DFT results

## Bi2In2Te5S [Pm]
HSE06+D3(BJ) results
remark: doubtful
mixing enthalpy with respect to R3m BiInS3 and R3m BiInTe3: 11.45 meV per atom

## BiInTeS2 [Pm]
DFT-LDA results
mixing enthalpy with respect to R3m BiInS3 and R3m BiInTe3: 43.84 meV per atom